Calculated properties

At the DFT (PBEsol) level, Ag replacing Mg (AgMg) in ordered Mg0.5Zn0.5O (space group Pmc2_1, #26) (site fraction 1/8) shows a substitution energy of 6.42 eV. According to PET-OMat-S (machine-learned potential), Fe2Co3Ag3 (space group P4mm) has an elastic stiffness coefficient c44 of 63.91 GPa.